Computed values

We ran r2SCAN meta-GGA on CoGeW in #62 and found that its average volume per atom is 13.2 Å3/atom. When BiC₃Ti₄ in #166 is calculated with GFN1-xTB (tight binding), the average volume per atom is 12.3 Å3/atom.